1. W at the Σ11 (113)[1-10] symmetric tilt grain boundary in fcc Rh, one solute atom per 0.84 nm²: r2SCAN meta-GGA (remark: only its sign was checked against measurements) solute-induced change in the work of separation per solute atom in the Rice-Wang model, lowest-energy site on either fracture surface (negative = embrittling) -0.07 eV, change in the Griffith work of interfacial separation due to the solute (most stable site on either fracture surface) -0.01 J/m²
2. single In atom on freestanding pristine monolayer 1T-HfSe2, adatom at its adsorption site, supercell with 48 sheet atoms: r2SCAN+rVV10 (remark: the spin state depends on the k-mesh) HOMO level, with the atom-side vacuum level as zero -4.62 eV, lowest unoccupied eigenvalue aligned to the electrostatic vacuum potential on the atom's side -4.55 eV
3. HfO2 (Pca21), H migration by the interstitial mechanism, path: the lowest for long-range travel along one line, charge +1: r2SCAN meta-GGA (remark: not checked against measurements) diffusion energy barrier 0.82 eV
4. gaseous Bi(NH2), name: amidobismuth: ωB97X-D3(BJ) Bi Hirshfeld charge 0.17 e, Hirshfeld charge on the NH2 ligand -0.17 e, Hirshfeld spin on Bi 1.85, net spin population on the amido moiety in the Hirshfeld scheme 0.15
5. ruthenium monoaluminide (Pm-3m), Ag diffusing by the vacancy mechanism, on the Al sublattice, in a pair with one Al vacancy: RPBE on r2SCAN geometries (remark: not checked against measurements; a structure wasn't relaxed in its final electronic state; a lower, disordered structure isn't counted; the vacancy wasn't relaxed in its final electronic state) binding energy of the solute–vacancy pair (positive values mean binding) 0.49 eV
6. the gas-phase dissociative ionization e⁻ + Mo(NtBu)2Me2 → Mo(NtBu)Me2⁺ + NtBu + 2 e⁻: PBE0-D3(BJ)//ωB97X-D3(BJ) (remark: not checked against measurements) thermochemical threshold at 0 K 11.20 eV
7. butanal adsorbed on amorphous SiO2 with 2.1 OSiMe3 and 2.1 OH per nm², coverage 0.69 per nm², reacted: C5H11O (with CH3 from the surface, on Si): HSE06-D3//r2SCAN+rVV10 (remark: not checked against measurements; one small patch, and a learned potential made the glass; the surface is metastable, as it has a lower form; other products may be lower) reactive adsorption energy relative to the gas-phase molecule (negative = exothermic) -1.90 eV
8. gaseous Ir(N2), name: (dinitrogen)iridium: ωB97X-D3(BJ) Ir Hirshfeld charge 0.01 e, Hirshfeld charge on the dinitrogen ligand -0.01 e, Hirshfeld spin on Ir 1.03, Hirshfeld spin population on the dinitrogen ligand -0.03